DFT-r2SCAN gives a neutral Ti-on-Zn antisite in Zn2TiO4 [Fd-3m] (28-atom cell, from the pure elements) a formation energy E_f of -1.74 eV.
DFT-PBEsol gives a neutral Se vacancy (VSe) in MnCuSeTe [No. 8] (32-atom simulation cell, with respect to the elemental phases) a formation energy E_f of 2.95 eV.